First-principles data

formula; space group; system; method; result
HfSeS₂; Pm; -; r²SCAN+D4, averaged at 300 K; avg. mh* 0.82 mₑ
PdCu4Ga2; R-3m; wavelength: 800, thickness: 10; PBEsol; "smallest eigenvalue of the plasma frequency tensor 7.41 eV; plasma frequency anisotropy ωp,mid/ωp,max along the principal axes 1; optical reflectance for 800 nm light 89 %; localized surface plasmon resonance quality factor −ε1/ε2 at 800 nm 3.97; L* 78; a* (+ red, − green) 9"
cryolite-type Na3LuF6; P21/c; -; r2SCAN; volume 13.7 Å^3/atom
NaLi₃I₄; Pca2₁; -; r²SCAN, of the electrons alone, at long wavelengths; "n_max − n_min 0.017; index of refraction 1.716"